DFT results

CaCdAl4Ge2 (R-3m)
functional: r2SCAN meta-GGA
ρ_calc: 3.970 g cm⁻³
average nearest-neighbor distance ⟨d_NN⟩: 2.654 Å
unit cell dimension a: 4.272 Å
lattice parameter c: 32.22 Å
average distance from the Cd site to its 8 nearest neighbors: 2.666 Å

PdTl2F5 (P4/mmm)
functional: r2SCAN meta-GGA
ΔH_f: -1.8 eV/atom

Cs2YBiS4 (P2/m)
functional: r2SCAN meta-GGA
directionally averaged hole effective mass (harmonic mean): 0.534 m_0
G_VRH: 25.12 GPa
polycrystalline Young's modulus (Hill): 63.11 GPa
Poisson's ratio (Voigt–Reuss–Hill average): 0.256
longitudinal acoustic velocity (polycrystalline average): 4.001 km s⁻¹

ordered Ga0.625Al0.375Se0.625S0.375 (P3m1), under 3 GPa
functional: TASK
theoretical E_g^dir: 2.640 eV